Formula, Space group, Theory, Result
trigonal Zr2InCBi, P-3m1, r²SCAN+rVV10, magnetic moment 0.00 μB per atom
hexagonal MnRhP, P-62m, DFT (r2SCAN), theoretical band gap 0.00 eV